DFT results

| compound | case | theory | remark | nuclear quadrupole coupling constant C_Q of ¹⁷O [MHz] | EFG asymmetry parameter η |
|---|---|---|---|---|---|
| amorphous InGaZnO4 of low density (5.24 g/cm³) | O atom (bonded to 2 In, 1 Ga and 1 Zn; 2.90 Å from the defect) at an O vacancy holding two H (charge +2; as one H on metal and a hydroxyl; the missing O was bonded to 2 In and 2 Zn; nearest metals In at 2.0 Å, In at 2.2 Å, Zn at 2.2 Å, Zn at 2.3 Å and Ga at 3.4 Å) | r2SCAN | such values missed their lab check; a learned potential made the glass | 1.78 | 0.62 |